Simulation summary

Calculations on NiHfGe (F-43m, No. 216) (with the lattice vectors of HfNiSn) with SCAN yield a largest spin moment on one atom of 0.000 μB.
With PBEsol+D3(BJ), we obtain for CuZn2O3 (I4/mmm) a largest spin moment on one atom of 0.001 μB.